DFT results

rev-vdW-DF2 predicts that monoclinic hafnium tritelluride (HfTe3) (P2_1/m, #11) has a theoretical density of 8.10 g/cc, a formation energy with respect to competing phases of -6 meV atom⁻¹ and an electronic density of states at the Fermi level N(EF) of 0.33 per eV per atom.
r²SCAN gives rhombohedral Sc4SeS2 (R-3m, #166) a theoretical density of 3.87 g/cc, a formation energy with respect to competing phases of 33 meV atom⁻¹, an E_coh of 5.23 eV per atom and an electronic density of states at the Fermi level N(EF) of 0.46 per eV per atom.